Simulation summary

With PBEsol, we obtain for B4Be5MgO12 [P2/m] a mean atomic volume of 7 Å³ per atom.
Calculations on a neutral Co vacancy in CoNiB2 [Amm2] (24-atom cell) with PBE yield an avg. 1NN radial relaxation around the defect (+ outward, − inward) of 0.020 Å and a maximum displacement of a host atom from its unrelaxed position of 0.119 Å.